Formula & Case & Functional & Remark & Result \\
\hline
Ru(0001), with a quarter layer of O in hcp hollows (2×2) & C atom (in C2H6N; bonded to 3 H and N; C-N 1.47 Å) of the adsorbed product of the step Ti(NMe2)4 → Ti(NMe2)3* + NMe2*, coverage 0.99 per nm² & r²SCAN ΔSCF on r²SCAN+rVV10 geometries & its lab check passed, but had no case like this; the product may have lower forms & C 1s XPS peak position on a Fermi-referenced binding-energy scale calibrated with one measured line 285.29 eV \\
antipolar Pbca-Hf$_{0.5}$Zr$_{0.5}$O$_{2}$ with 6.25% of the host cations replaced by lanthanum and 1.56% of the oxygen sites left vacant to compensate & clamped to the polar phase's (001) plane at 0% biaxial strain, in its own lowest orientation, one quasi-random Hf15Zr15La2O63 cell & r²SCAN & not checked against measurements & relative energy with respect to the ferroelectric Pca2_1 film -4.7 meV per formula unit \\
wurtzite GaN co-doped with Ca (8.33% of cation sites) and Sn (8.33% of cation sites) & stress-free, one quasi-random Ga40Ca4Sn4N48 cell, single domain & LDA & not checked against measurements & stiffness tensor element c$_{11}$ 308 GPa; stiffness tensor element c$_{12}$ 129 GPa; stiffness tensor element c$_{13}$ 106 GPa; stiffness tensor element c$_{33}$ 321 GPa; stiffness tensor element c$_{44}$ 79 GPa \\
bare Cu(111) & reaction HfCl4 → HfCl3* + Cl* at a full inhibitor layer of 1-octanethiol (bound by OctSH → C8H17S* + ½ H2; 6.1 per nm²), 1.48 nm² cell, gas at 10 Pa & transition-state theory on rev-vdW-DF2//r²SCAN+rVV10 & not checked against measurements; from a constrained structure, not a true saddle; the final products' energy is unknown; the inhibitors move aside, over an unknown barrier; with estimated vibrations & log10(net TOF / s⁻¹) at 150 °C, without competing reactions -40.2; log10(net TOF / s⁻¹) at 250 °C, without competing reactions -32.5; log10(net TOF / s⁻¹) at 350 °C, without competing reactions -27.2 \\